First-principles data

compound	case	functional	highest stable defect charge state [e]	lowest stable defect charge state [e]
CuAu-I Ga<sub>0.5</sub>Al<sub>0.5</sub>As	P replacing Ga, atomically ordered alloy	r2SCAN with HSE06 band edges	2	-1